Calculated properties

Formula  Symmetry  Case  Method  Substitution energy [eV]
TaW6Al  P4/mmm, no. 123  Ge incorporated on the Al sublattice (Ge_Al), substituted fraction x = 1/4  r2SCAN+D3(BJ)-ATM  0.72